## CaNbN2 (calcium niobium nitride) [R-3m]
r²SCAN results
net magnetic moment: 0.00 μB/atom

## K2Sn2O3 [C2/m]
HSE results
computed band gap: 1.73 eV